At the evGW@r²SCAN level, Li$_4$Sr$_4$As$_3$P in No. 6 shows a calculated band gap E$_g$ of 2.08 eV.
According to HSE06+D3, a two-dimensional structure of scandium(III) bromide (ScBr$_3$) in No. 148 (thickness of 4 layers) (remark: doubtful: the cell may not be fully relaxed) has a calculated direct gap E$_g$,dir of 4.526 eV. As measured, bulk ScBr3 (R-3) has an optical gap of 3.5 eV (p to d band edge, approximate, optical absorption).
At the AM05 level, Sc$_6$AlN$_7$ in No. 166 shows a calculated energy gap between occupied and unoccupied states of 0.000 eV.
At the vdW-DF-cx level, Ba$_5$Sr$_4$Mg in No. 123 shows an electronic density of states near the Fermi level (within about 0.2 eV) of 1.247 states/eV per atom.
At the TM level, 1T-palladium ditelluride shows an electronic density of states near the Fermi level (within about 0.4 eV) of 0.433 states/eV per atom.
According to mBEEF, Ge$_{\mathrm{Al}}$ (site 2 of 4) in In$_3$GaAl$_4$P$_8$ in No. 156 (substituted fraction x = 1/12) (remark: doubtful) has a total spin magnetic moment of the cell of 0.250 μ_B and a maximum local spin moment of 0.037 μ_B.
According to PBEsol, Ti3Nb3C2As2 in Cm has a V/N of 13.9 Å³ per atom.
At the PBEsol level, Sr$_{\mathrm{Mg}}$ in MgCo$_2$P$_2$ in No. 139 (substituted fraction x = 1/5) shows an energy of substitution of -0.18 eV.
According to PET-OMat-S+D3(BJ) (machine-learned potential), Hg$_3$SSe$_2$ in No. 36 (remark: without LO-TO splitting) has a maximum zone-center phonon frequency (no LO-TO splitting) of 255 cm⁻¹.
At the PBEsol level, the Mn$_3$Ni(100) surface in No. 139 (t$_{film}$ = 3.5 Å) shows a surface energy per unit area of 3.11 J m⁻².
According to TASK, the Zr$_3$CuAl$_3$Si$_2$(10$\bar{1}$0) surface in No. 189 (t$_{film}$ = 11.6 Å) has a calculated band gap E$_g$ of 0.00 eV.
At the HSE06 level, CaCu$_2$Al in No. 160 shows a calculated band gap E$_g$ of 0.00 eV.
According to HSE03, the CrMo$_3$C$_2$N$_2$(11$\bar{2}$0) surface in No. 156 (t$_{film}$ = 4.2 Å) has a calculated band gap E$_g$ of 0.00 eV.
At the PBEsol level, the Au$_5$Ag$_4$(100) surface in No. 139 (t$_{film}$ = 8.6 Å) shows a surface energy per unit area of 1.29 J m⁻².
According to MACE-MPA-0 (machine-learned potential), Mg$_2$ZnN$_2$ in No. 12 (remark: doubtful: it relaxed to a cell whose proportions differ from the given one's by over 8%) has a Voigt–Reuss–Hill shear modulus of 42.20 GPa, an isotropic Young's modulus in the Voigt–Reuss–Hill (VRH) scheme of 108.2 GPa, a Poisson's ratio (Voigt–Reuss–Hill average) of 0.282, a polycrystalline longitudinal sound velocity of 6.210 km/s, a speed of sound (shear waves, polycrystal) of 3.419 km/s and a Debye temperature derived from elastic moduli of 481.7 K.
At the rVV10 level, Zn$_{\mathrm{S}}$ in beta-gallium monosulfide in No. 194 (substituted fraction x = 1/16) shows a calculated width of the largest electronic gap close to E$_F$ of 0.326 eV and a calculated energy gap between occupied and unoccupied states of 0.000 eV. When undoped GaS (P63/mmc) is measured, the band gap is 2.5 eV.